silicon (100) surface, 2×1 dimer reconstruction, with one hydrogen atom on each dimer atom, reaction pyridine → C5H5N* (in which the surface's Si-Si bond parts), supercell area 1.18 nm², p_gas = 10 Pa by transition-state theory on optB88-vdW//r2SCAN+rVV10 (remark: r2SCAN+rVV10 missed its lab check on sticking probabilities) => Arrhenius parameter E_a for the rate constant from the adsorbed state at 250 °C 0.82 eV, log10 of the rate constant from the adsorbed state in s⁻¹ at 250 °C 3.7, common logarithm of the rate coefficient for the reverse process (per second) at 250 °C 6.9, log10 of the one-way (forward) rate per site in s⁻¹ at 250 °C, with no reverse reaction -5.2
Be-Hf co-doped wurtzite GaN with 25% Be and 25% Hf on the cation sites, single-domain, fully relaxed Ga24Be12Hf12N48 supercell, one special quasi-random structure by r2SCAN (remark: not checked against measurements) => elastic modulus C11 260 GPa, elastic modulus C12 127 GPa, elastic modulus C13 114 GPa, elastic modulus C33 253 GPa, elastic modulus C44 89 GPa
gaseous iPrCpH, name: 1-isopropylcyclopentadiene by binary-encounter-Bethe (BEB) theory on Hartree-Fock orbitals with an ωB97M-V threshold (remark: not checked against measurements) => total electron-impact ionization cross section Q_ion(50 eV) 17.8 Å², total electron-impact ionization cross section Q_ion(70 eV) 18.9 Å², total electron-impact ionization cross section Q_ion(100 eV) 18.4 Å², total electron-impact ionization cross section Q_ion(200 eV) 14.6 Å², total electron-impact ionization cross section Q_ion(500 eV) 8.51 Å², total electron-impact ionization cross section Q_ion(1000 eV) 5.15 Å²
W (110), bare, reaction WCl5 → WCl5* (between the inhibitors) at a full inhibitor layer of bis(dimethylamino)dimethylsilane (bound by SiMe2(NMe2)2 → SiC4H12N* + C2H6N*; 1.3 per nm²), supercell area 1.48 nm², p_gas = 10 Pa by transition-state theory on r2SCAN+rVV10 (remark: not checked against measurements; from a constrained structure, not a true saddle; the adsorbed precursor is ionized, so this holds only at about one per cell; the top may be a constrained point on the way into the layer; with estimated vibrations) => log10 of the pre-exponential factor for the reaction from the adsorbed state in s⁻¹ at 400 °C 13.0, log10 of the rate constant from the adsorbed state in s⁻¹ at 400 °C 12.3
amorphous In-Ga-Zn oxide (In:Ga:Zn = 2:1:1), Ga atom (bonded to 4 O; 3.01 Å from the defect) at interstitial H (charge -1; as H on metal; nearest metals Zn at 1.7 Å, Zn at 1.7 Å, In at 2.5 Å, Ga at 3.0 Å and Zn at 3.2 Å) by r2SCAN (remark: such values missed their lab check; a learned potential made the glass; usually not the lowest form at this charge) => ⁷¹Ga QCC (C_Q) 24.7 MHz, electric-field-gradient (EFG) asymmetry η 0.83
amorphous In-Ga-Zn oxide (In:Ga:Zn = 1:3:2), O atom (neighbours Ga at 1.81 Å (which has 3 O), Ga at 1.90 Å (4 O), Zn at 2.09 Å (4 O); 2.7 Å from the defect) at an O vacancy (charge +2; the missing O was bonded to 2 Ga and 1 Zn; nearest metals Ga at 2.3 Å, Zn at 2.7 Å, Ga at 3.2 Å, Ga at 3.4 Å and Zn at 3.5 Å) by LAK ΔSCF on r2SCAN geometries (remark: not checked against measurements; a learned potential made the glass; without the cell's charged background, about 0.2 eV higher per unit of positive charge) => core-electron binding energy shift ΔCEBE of O 1s from the O mean in the defect-free film 0.55 eV
amorphous indium-gallium oxide (3:1 In:Ga), O atom (bonded to 4 In at 2.09 to 2.24 Å), quenched, defect-free, sample ID 4 by r2SCAN with semicore states (remark: such values missed their lab check; a learned potential made the glass) => ¹⁷O quadrupole coupling C_Q (eQV_zz/h) 1.76 MHz
SiO2 on Si(001) (model 2), O atom (bonded to 2 Si at 1.60 to 1.74 Å with an angle of 120°; 2.3 Å from the defect's centre; 0.6 Å into the amorphous SiO2 from the interface) at interstitial H (charge -1; at the interface) in a stack by r2SCAN ΔSCF on HSE06 geometries (remark: atoms' shifts narrowly missed their lab check; one small model of the interface) => E_B(O 1s, with defect) − E_B(O 1s, same atom without defect) -1.32 eV
hafnon (HfSiO4), O vacancy, charge -1, spin 1/2, about Cs symmetry, nucleus: Hf with 7 O at 2.14 to 2.76 Å, with the most spin by r2SCAN on HSE06 geometries (remark: this charge is never the stable one) => net spin within the atom's Voronoi cell 0.373 electrons
amorphous SiO2, one He atom, at one cell's bottleneck, in a ring of 6 Si and 6 O atoms, centred 2.31 Å from the nearest atom of the undisturbed glass, closest contact He to O 2.47 Å by r2SCAN+rVV10 (remark: a learned potential made the glass) => length of the jump through the saddle point 4.3 Å, largest net atomic displacement in the glass network on barrier crossing 0.1 Å, activation energy for that single hop out of the shallower well (coarser computational settings) 0.15 eV, E_m of that single hop from its lower-energy site (coarser settings) 0.16 eV
β-Si3N4, Au atom occupying a Si lattice site, μ_tot(q = 0) = 1 μB, μ_tot(q = -1) = 0 μB by DD-r2SCAN (remark: the spin is unsure; from an extrapolated curve; such barriers missed their lab check, and real ones can be far lower) => classical h⁺ capture barrier (CCD curve crossing, q_initial = -1) 0.69 eV
Cu (111), bare, reaction SiH2I2 → SiHI2* + H* at a full inhibitor layer of butanethiol (bound by BuSH → C4H9S* + ½ H2; 6.1 per nm²), 1.48 nm² supercell by r2SCAN+rVV10 (remark: an unconfirmed saddle; other bonds change too; the inhibitors move aside, over an unknown barrier) => Bader net atomic charge of the reacting Cu at the saddle point 0.23 e, Bader net atomic charge of the reacting Si at the saddle point 1.91 e, Bader net atomic charge of the reacting H at the saddle point -0.44 e
amorphous indium-gallium oxide (1:5 In:Ga), Ga atom (neighbours O at 1.89, 1.91, 1.93, 1.93 and 2.01 Å; nearest metal Ga at 2.87 Å; 3.29 Å from the defect) at an O vacancy holding one H (charge 0; as H on metal; the missing O was bonded to 3 Ga; nearest metals Ga at 1.8 Å, Ga at 1.9 Å, Ga at 2.2 Å, Ga at 3.3 Å and In at 3.9 Å) by LAK on r2SCAN geometries (remark: not checked against measurements; a learned potential made the glass; the structure isn't a minimum in HSE06; the isotropic part lacks core polarization; this form is never the stable one in HSE06) => A_iso(⁶⁹Ga) 130 MHz, principal hyperfine parameter A_ii(⁶⁹Ga), smallest by absolute value 125 MHz, ⁶⁹Ga hyperfine tensor eigenvalue of second-largest magnitude 126 MHz, largest-magnitude principal component of the gallium-69 hyperfine interaction 140 MHz
free-standing HfO2 slab (parent phase: tetragonal P42/nmc, orientation: (101), cation layers: 6), indexed on a 3.6 × 3.6 × 5.2 Å cell, bare, doped with 1 Zr for Hf per 45 Å² cell, dopants in the middle layers by LDA on r2SCAN+rVV10 geometries (remark: not checked against measurements; the doped film is only metastable) => solution energy (taking up monoclinic ZrO2 and giving off monoclinic HfO2) -0.058 eV per Zr, absolute difference in vacuum-level step between the doped and undoped films 0.00 eV
the gas-phase dissociation OsO3F2 → OsO3F + F by ωB97M-V//ωB97X-D3(BJ) (remark: not checked against measurements) => bond dissociation energy at 0 K 2.85 eV
dissociation of adsorbed CH3CH to adsorbed CH3 and CH on N-terminated ε-TaN(10-11) by harmonic transition-state theory on r2SCAN+rVV10//rev-vdW-DF2 (remark: the same calculation in rev-vdW-DF2 missed its lab check on barriers) => log10 of the forward rate constant in s⁻¹ at 200 °C 6.8, log10 of the forward rate constant in s⁻¹ at 300 °C 7.9, log10 of the forward rate constant in s⁻¹ at 400 °C 8.7, 300 °C reverse rate constant per site at unit coverages, log10(k/s⁻¹) -0.2